DFT results

According to r²SCAN, the (210) surface of In3GaP4 in P-43m, #215 (terminated by half a layer of InGa, with P beneath, from the bulk band edges) has an ionization potential of 5.19 eV. According to r²SCAN, a dilute Zr solute on W's site in hexagonal WC in P-6m2 (remark: with a chemical potential of -0.35 eV for the replaced atom) has an enthalpy of dissolution of the solute from its elemental form of 0.72 eV.